DFT results

Ga2S3 (space group R-3c), +1.2% biaxial strain in the (0001) plane by mBJ -> theoretical E_g (direct) 1.651 eV [measured: unstrained Ga2S3 (Cc): band gap = 2.8 eV]
cubic antiperovskite Ca3NAs by DFT (LDA) -> bulk modulus K 72 GPa
SrHgBi (space group P63/mmc, #194) by DFT-PBE -> average volume per atom 33.2 Å^3/atom
Ag3Cu3Sn2 (space group Pmm2, #25) by AM05 -> average volume per atom 16.4 Å^3/atom
Fe4Co2PtNi (space group Amm2, #38) by EAM (force field) (remark: doubtful: it relaxed to a cell whose proportions differ from the given one's by over 8%; without LO-TO splitting) -> highest phonon wavenumber at q = 0 (without LO–TO splitting) 307 1/cm
ScBN2 (space group P-6m2), on the lattice of AlBN2 by DFT (LDA) (remark: doubtful) -> electronic density of states near the Fermi level (within about 0.2 eV) 0.079 states/eV per atom
Ca3P2 (space group P-3m1) by AM05 -> electron band mass 0.60 m0
TaNbCN (space group P3m1, #156) by DFT-r2SCAN -> average volume per atom 13.6 Å^3/atom